First-principles data

wurtzite AlN in P63mc, C on N's site next to O on N's site, charge +1, spin 1/2, about C1 symmetry, nucleus: Al with 3 N at 1.87 to 1.91 Å and 1 C at 1.95 Å, 1.95 Å from the atom with the most spin / HSE06 hybrid DFT (remark: the isotropic part lacks core polarization) / ²⁷Al isotropic hyperfine coupling constant -0.29 MHz / ²⁷Al dipolar hyperfine coupling b (A∥ = a_iso + 2b) 7.33 MHz
α-Al2O3 in R-3c, La on Al's site next to Zr on Al's site, charge 0, spin 1/2, about C3 symmetry, nucleus: Al with 6 O at 1.83 to 2.00 Å, 2.89 Å from the atom with the most spin, mean of 3 alike / r2SCAN on HSE06 geometries (remark: the isotropic part lacks core polarization) / ²⁷Al isotropic hyperfine coupling constant 4.29 MHz / ²⁷Al dipolar hyperfine coupling b (A∥ = a_iso + 2b) 0.45 MHz